First-principles data

hexagonal CoMnGe, +3% [11-20] uniaxial strain, lateral dimensions fixed by r2SCAN -> mean nearest-neighbor separation 2.462 Å, minimum distance from Co to its nearest neighbors 2.361 Å, largest Co–ligand distance in the first coordination shell 2.746 Å
monoclinic SnSi5 in C2/m, No. 12 by LDA (remark: doubtful: it includes the strain energy of another functional's geometry) -> formation energy 0.07 eV atom⁻¹
monoclinic Ga2ZnSrO5 in C2, No. 5 by r2SCAN -> directionally averaged hole effective mass (harmonic mean) 2.153 m_0
monoclinic Cu2MgGeTeSe3 in Cm, No. 8 by r2SCAN -> lattice parameter along the a axis 8.263 Å, b lattice parameter 8.238 Å, lattice constant c 6.949 Å, crystal density 5.094 g cm⁻³, mean nearest-neighbor separation 2.453 Å, conventional-cell β 125.8 °
L12 NiPt3 in Pm-3m, No. 221 by EAM (force field) -> ω_max(Γ) of the simulation cell 203.0 cm⁻¹
tetragonal CdBe4Te5 in I-4m2, No. 119 by LDA -> formation energy -0.32 eV atom⁻¹
tetragonal CuCaTeF in P4/nmm, No. 129, +1.5% biaxial strain parallel to (001), zero out-of-plane strain by SevenNet-0 (machine-learned potential) -> frequency of the lowest Γ-point optical mode (negative values denote imaginary frequencies) -31.04 cm⁻¹
hexagonal Nb4B2SnGe in P-6m2, No. 187 by PET-MAD-S 1.6 (machine-learned potential) -> frequency of the lowest Γ-point optical mode (negative values denote imaginary frequencies) 96.65 cm⁻¹